Simulation summary

Formula & Space group & System & Method & Remark & Result \\
\hline
the gas-phase ion-pair formation e⁻ + RhCp(PF3) → Rh(PF3)⁺ + Cp⁻ + e⁻ & - & - & B2GP-PLYP-D3(BJ)//ωB97X-D3(BJ) & not checked against measurements; a ground state's spin is unsure & thermochemical reaction threshold ΔE(0 K) 9.25 eV \\
baddeleyite-type HfO$_2$ & - & Si–H complex (Si$_{Hf}$–H$_{i}$), charge -1, C1 symmetry, local vibrational mode: the 2nd highest of 6, a bend or wag of H across its bond to Si & PBEsol at r²SCAN's lattice & - & harmonic wavenumber 934 cm-1 \\
amorphous In-Ga-Zn-O (In:Ga:Zn = 2:1:3) & - & O atom (bonded to 2 In and 2 Zn at 1.97 to 2.36 Å), quenched, defect-free, sample ID 1 & HSE06 on r²SCAN geometries & such values missed their lab check; a learned potential made the glass & ¹⁷O QCC (C_Q) 2.63 MHz \\
amorphous InGaZnO$_4$ (quenching rate = 3 K/ps) with one O atom replaced by F & - & oxygen site, original nearest neighbors: Ga 1.87 Å, Zn 2.06 Å, In 2.12 Å & HSE06 (relaxed in HSE06) & a learned potential made the glass; not checked against measurements; one site in one model; includes a lasting rearrangement of the glass & (1+/1−) charge transition level below the CBM -0.74 eV \\
clean Si(001)-2×1 with rebonded SB steps & - & reaction AsH2C(CH3)3(g) → AsHC(CH3)3* + H* (dissociative adsorption) at two neighbouring rebonded atoms at a step's foot (bare Si and bare Si), 4.73 nm² cell & HSE06-D3(BJ)//r²SCAN+rVV10 & not checked against measurements; a structure isn't fully relaxed; the steps were kept buckled, though a level form with spins is lower in some methods & energy change on going from the separated reactants to the product -2.92 eV \\
CHOH adsorbed on Si/Ti-terminated Ti5Si3(0001) & - & - & RPBE//rev-vdW-DF2 & the same calculation in rev-vdW-DF2 missed its lab check; its magnetic state may differ from rev-vdW-DF2's; the program warned about an electronic state & reaction energy to form it from the gases CH$_4$, H$_2$O and H$_2$ 1.19 eV \\
hexagonal Ru & P6$_3$/mmc, No. 194 & Pt on Ru's site at the I2 stacking fault on (0001) & r2SCAN & - & Q$_{Bader}$(Pt), site nearest the fault plane -0.57 e; shortest interatomic distance from Pt at the site adjacent to the fault plane (closest site) 2.684 Å; Q$_{Bader}$(Pt), far from the fault -0.57 e; nearest-neighbor distance of Pt far from the fault 2.671 Å; relaxation volume Ω$_{rel}$ in the bulk-like region distant from the fault 1.7 Å3 \\
the reaction SiF2N(CH3)2* → N(CH3)2* + SiF2* on Si-terminated IrSi(011) (axes b < a < c) & - & - & RPBE//rev-vdW-DF2 & - & E$_{TS}$ − E$_{IS}$, with the adsorbed reactant as initial state 0.49 eV \\